DFT results

diindium trisulfide (In2S3) [R-3m] was studied in r2SCAN+rVV10, where its crystal density equals 4.83 g/cm^3 and its cohesive energy Ec equals 3.64 eV/atom. Measurements on In2S3 (I41/amd) find a cohesive energy of 3.45 eV per atom (heats of formation). Measurements on In2S3 (β, I41/amd) find a density of 4.61 g/cm³.
Within r2SCAN+rVV10, the tungsten molybdenum sulfide WMoS4 [Pmma] is found to have a crystal density of 6.24 g/cm^3, an energy above the convex hull of competing phases of -2 meV atom⁻¹ and a cohesive energy Ec of 5.41 eV/atom.
Co3P4Si2 [P2_1/c] was studied in DFT-r2SCAN, where its crystal density equals 5.11 g/cm^3, its energy above the convex hull of competing phases equals 101 meV atom⁻¹, its cohesive energy Ec equals 4.51 eV/atom and its electronic density of states at the Fermi level N(EF) equals 0.14 per eV per atom.
intermetallic NaCu2Ga8 [I4/mmm] was studied in DFT-r2SCAN, where its crystal density equals 6.14 g/cm^3, its energy above the convex hull of competing phases equals 10 meV atom⁻¹, its cohesive energy Ec equals 3.00 eV/atom and its electronic density of states at the Fermi level N(EF) equals 0.25 per eV per atom.
intermetallic Ta5NiGa3 [P6_3/mcm] was studied in DFT-r2SCAN, where its crystal density equals 13.59 g/cm^3, its energy above the convex hull of competing phases equals 89 meV atom⁻¹, its cohesive energy Ec equals 6.15 eV/atom and its electronic density of states at the Fermi level N(EF) equals 0.59 per eV per atom.
Within DFT-r2SCAN, the lanthanum copper oxide LaCuO2 [P6_3/mmc] is found to have a crystal density of 5.38 g/cm^3, an energy above the convex hull of competing phases of 19 meV atom⁻¹ and a cohesive energy Ec of 5.87 eV/atom.
Within DFT-r2SCAN, intermetallic TaNb2Sn [Cmcm] is found to have a crystal density of 10.78 g/cm^3, an energy above the convex hull of competing phases of 37 meV atom⁻¹, a cohesive energy Ec of 6.17 eV/atom and an electronic density of states at the Fermi level N(EF) of 0.64 per eV per atom.
chalcopyrite copper indium ditelluride was studied in r2SCAN+rVV10, where its crystal density equals 6.04 g/cm^3, its energy above the convex hull of competing phases equals -27 meV atom⁻¹ and its cohesive energy Ec equals 3.28 eV/atom. As measured, it has a density of 6.1 g/cm³ (chalcopyrite) and a cohesive energy of 2.78 eV per atom (heat of atomization).
HfTa4As5 [I41] was studied in r2SCAN+rVV10, where its crystal density equals 12.04 g/cm^3, its energy above the convex hull of competing phases equals 35 meV atom⁻¹, its cohesive energy Ec equals 6.24 eV/atom and its electronic density of states at the Fermi level N(EF) equals 0.37 per eV per atom.
intermetallic Hg2In4Sn3 [I4/mmm] was studied in DFT-r2SCAN, where its crystal density equals 8.54 g/cm^3, its energy above the convex hull of competing phases equals 107 meV atom⁻¹, its cohesive energy Ec equals 2.16 eV/atom and its electronic density of states at the Fermi level N(EF) equals 0.43 per eV per atom.
the copper aluminum rhodium oxide Cu2AlRhO4 [P-3m1] was studied in r2SCAN+U, where its crystal density equals 6.16 g/cm^3 and its energy above the convex hull of competing phases equals 31 meV atom⁻¹.
tetragonal GeS2 [I-42d] was studied in r2SCAN+rVV10, where its crystal density equals 3.25 g/cm^3, its energy above the convex hull of competing phases equals -118 meV atom⁻¹ and its cohesive energy Ec equals 3.80 eV/atom. In the lab, GeS2 (orthorhombic, Fdd2) shows a density of 2.94 g/cm³ (287 K). In the lab, GeS2 (phase not stated) shows a cohesive energy of 3.63 eV per atom (heats of formation).